Task: estimate the PBEsol ΔSCF on r2SCAN+rVV10 geometries result for a surface O atom (bonded to 2 Hf, and to C of the adsorbate; 0.2 Å above the adsorbate-free surface's top heavy atom) beside intact adsorbed CO on clean (001)-oriented monoclinic HfO2 surface (surface concentration Γ = 0.95 nm⁻²) (remark: its lab check passed, but had no case like this; the surface is metastable, as it has a lower form; a bond of the surface opens).
Answer: binding energy E_b of the oxygen 1s level with respect to the vacuum level of the surface without adsorbates (calibrated to one measured line) 537.98 eV and O 1s core-level shift with respect to the substrate line 1.80 eV

Task: estimate the RPBE ΔSCF on r2SCAN+rVV10 geometries result for an O atom (bonded to H and C, and to Co of the surface) of intact adsorbed CF3COOH on pristine Co(0001) (surface concentration Γ = 1.19 nm⁻²) (remark: its lab check passed, but had no case like this).
Answer: O 1s BE (vs. E_F, one-point calibration to experiment) 533.04 eV

Q: What does r2SCAN ΔSCF on r2SCAN+rVV10 geometries give for a surface O atom (bonded to Si, and to Si of the adsorbate; level with the adsorbate-free surface's top heavy atom) beside the adsorbed product of the step O-SiH2(NEt2)* + O3 → O-SiH2(NEtCHMe-OOOH)* (earlier: SiH2(NEt2)2 binds at O-H and loses NEt2 as HNEt2) on α-cristobalite SiO2(101) surface with 4.9 single silanol groups per nm² (surface concentration Γ = 0.61 nm⁻²) (remark: its lab check passed, but had no case like this; the product may have lower forms)?
A: The binding energy E_b of the oxygen 1s level with respect to the vacuum level of the surface without adsorbates (calibrated to one measured line) is 537.70 eV, the O 1s core-level shift with respect to the substrate line is -0.27 eV, the initial-state contribution to the O 1s core-level shift relative to the substrate peak is -0.18 eV and the core-hole screening contribution to the O 1s BE shift relative to the substrate signal is -0.09 eV.

Q: What does HSE06 ΔSCF on r2SCAN+rVV10 geometries give for a surface O atom (bonded to Zr, and to Ti of the adsorbate; accepting an H bond from O; 0.4 Å above the adsorbate-free surface's top heavy atom) beside the adsorbed product of the step O-H* + Ti(NMe2)4 → O-Ti(NMe2)3* + HNMe2 on hydroxylated monoclinic ZrO2(-111), with 4.5 bridging OH per nm² (coverage 0.75 per nm²) (remark: its lab check passed, but had no case like this; the product may have lower forms)?
A: The binding energy E_b of the oxygen 1s level with respect to the vacuum level of the surface without adsorbates (calibrated to one measured line) is 534.52 eV and the O 1s core-level shift with respect to the substrate line is -0.12 eV.